Computed values

BHBr2(ads) → BBr2(ads) + H(ads) on the W(110) surface was studied in rev-vdW-DF2, where its transition-state B–H bond length for the bond being broken equals 1.98 angstrom, its modulus of the imaginary harmonic frequency of the transition structure on a rigid slab equals 767 cm-1, its net Bader charge of the adsorbate at the transition state equals -0.95 e and its ZPE correction to E_a,fwd equals -0.12 eV.
the reaction BH* → B* + H* on Ir(111) was studied in rev-vdW-DF2, where its transition-state B–H bond length for the bond being broken equals 1.73 angstrom, its modulus of the imaginary harmonic frequency of the transition structure on a rigid slab equals 448 cm-1, its net Bader charge of the adsorbate at the transition state equals 0.39 e and its ZPE correction to E_a,fwd equals -0.06 eV.
the splitting of surface-bound BHOCH(CH2N(CH3)2)(CH3) into surface-bound BOCH(CH2N(CH3)2)(CH3) and one hydrogen adatom on the (111) face of copper was studied in rev-vdW-DF2, where its transition-state B–H bond length for the bond being broken equals 1.88 angstrom, its modulus of the imaginary harmonic frequency of the transition structure on a rigid slab equals 614 cm-1, its net Bader charge of the adsorbate at the transition state equals -0.10 e and its ZPE correction to E_a,fwd equals -0.11 eV.